{"compound": "clean Cu(111)", "system": "surface Cu atom (bonded to 9 Cu, and to N of the adsorbate; 0.2 Å above the adsorbate-free surface's top heavy atom) beside intact adsorbed HNEt2, θ = 1.14 nm⁻²", "method": "r2SCAN+rVV10", "minimum bond distance r_min(Cu–Cu) [Å]": 2.54, "longest Cu–Cu bond length [Å]": 2.62, "r(Cu_surf–N_ads) [Å]": 2.13}